First-principles data

a-SiOₓ, x = 1.75, with a single Ni interstitial, ground-state site in each structural model, averaged over models / r2SCAN+rVV10 on r2SCAN geometries (remark: not checked against measurements; the glass is a bond-switching model; charge or spin leaves the guest in some cells; an electronic state is unsure; inside a band) / transition level above valence band (+3/+2) -0.95 eV
h-BN, B-on-N antisite, spin state with total moment 0 μB for defect charge 0 and 1 μB for defect charge -1 / HISS (remark: this method missed its lab check) / transition level above valence band (0/-1) 3.91 eV / transition level below conduction band (0/-1) 2.35 eV